Simulation summary

At the r2SCAN meta-GGA level, hcp Re (P63/mmc) (at 7.5 GPa) (remark: doubtful) shows an average v_F of 5.401 10⁵ m/s. At the DFT (PBE) level, MoNbTa (P3m1) (remark: doubtful) shows an average v_F of 4.932 10⁵ m/s. At the DFT (PBEsol) level, B2 PdCu (Pm-3m) (+2.4% biaxial strain in the (001) plane) shows an average v_F of 3.558 10⁵ m/s, a directionally averaged bare plasma frequency of 5.850 eV, a bare in-plane plasma frequency ω_p,ab of 5.704 eV, a free-carrier plasma energy in the c direction of 6.130 eV, an orientationally averaged ρλ figure of merit of 8.735 10⁻¹⁶ Ω m² and a product of resistivity and electron mean free path in the ab plane of 9.093 10⁻¹⁶ Ω m². According to DFT (PBEsol), Ag (applied [001]–[110] shear of +1.5%) has an average v_F of 14.12 10⁵ m/s, a directionally averaged bare plasma frequency of 9.197 eV, an orientationally averaged ρλ figure of merit of 8.365 10⁻¹⁶ Ω m² and a τ of 0.407 GPa. When unstrained Ag (Fm-3m) is measured, the plasma energy is 9.2 eV (optical constants). At the DFT (PBE) level, AlCu2Ti (P2/m) (at the lattice parameters of NiCu2Al) (remark: doubtful) shows an average v_F of 2.706 10⁵ m/s. According to DFT (PBEsol), AsAlNSb (R3m) (at the lattice parameters of InAlNSb) (remark: doubtful) has an average v_F of 6.329 10⁵ m/s. According to LDA+SOC, TiTaMoAl (P4mm) (remark: doubtful) has an average v_F of 2.738 10⁵ m/s. According to r2SCAN meta-GGA, anti-CdI2-type Ta2C (under uniaxial strain of +1% in the [0001] direction) (remark: doubtful) has an average v_F of 4.463 10⁵ m/s. At the DFT-LDA level, Cu2CoTi (P4mm) shows an average v_F of 2.680 10⁵ m/s. According to DFT (PBE), In3La (Pm-3m) (remark: doubtful) has an average v_F of 6.642 10⁵ m/s. According to DFT (PBE), CuRhTi2 (P4mm) has an average v_F of 2.599 10⁵ m/s. At the DFT (PBEsol) level, Ga3Ta (I4/mmm) (at the lattice parameters of TaAl3) (remark: doubtful) shows an average v_F of 3.615 10⁵ m/s, a directionally averaged bare plasma frequency of 2.761 eV, a bare in-plane plasma frequency ω_p,ab of 2.894 eV and a product of resistivity and electron mean free path in the ab plane of 30.98 10⁻¹⁶ Ω m². At the PW91 level, WRe (Pm-3m) (remark: doubtful) shows an average v_F of 6.014 10⁵ m/s. At the DFT (PBEsol) level, L10 CuNi shows an average v_F of 2.899 10⁵ m/s, a directionally averaged bare plasma frequency of 5.862 eV, a bare in-plane plasma frequency ω_p,ab of 6.106 eV, a free-carrier plasma energy in the c direction of 5.338 eV, an orientationally averaged ρλ figure of merit of 6.492 10⁻¹⁶ Ω m² and a product of resistivity and electron mean free path in the ab plane of 5.797 10⁻¹⁶ Ω m². According to r2SCAN meta-GGA, Ta2WRu (P4/mmm) (remark: doubtful) has an average v_F of 3.970 10⁵ m/s. At the DFT-LDA level, AgAl3 (P4/mmm) (remark: doubtful) shows an average v_F of 9.544 10⁵ m/s.